First-principles data

* initially clean a-HfO$_2$ carrying 7.5 HBr per square nanometre, recoil ejection of Br from the surface, kick along the outward normal to the Br atom, which has no covalent bonds to the surface and lies 2.23 Å below the highest atom, 1.19 nm² cell at 0 K: r²SCAN molecular dynamics (remark: not checked against measurements; a learned potential made the glass) outward kinetic energy left to the Br once it has escaped (estimated after a recoil of 5.44 eV) 0.28 eV, outward kinetic energy left to the Br once it has escaped (estimated after a recoil of 7.377 eV) 2.18 eV